Compound	Symmetry	Method	Shear modulus [GPa]	Young's modulus [GPa]	observed
trigonal KIrSe<sub>2</sub>	P-3m1	r2SCAN meta-GGA	37	92	-
orthorhombic Cr<sub>3</sub>Pt<sub>5</sub>	Cmmm	r2SCAN meta-GGA	111	283	-
cubic Ca<sub>6</sub>HfS<sub>8</sub>	Fm-3m	r2SCAN meta-GGA	38	92	-
magnesite (MgCO<sub>3</sub>)	R-3c	r2SCAN meta-GGA	72	179	shear modulus = 68 GPa (magnesite), Young's modulus = 169.7 GPa (magnesite)
Ca2ScNi7P3	I-4m2	r2SCAN meta-GGA	59	155	-
tetragonal ordered MgSe<sub>0.2</sub>S<sub>0.8</sub>	I4/m	r²SCAN+rVV10	56	136	-
SrCd2Sb2	P-3m1	r²SCAN+rVV10	21	54	-
monoclinic Ge<sub>5</sub>Te<sub>6</sub>	C2/m	r2SCAN meta-GGA	17	42	-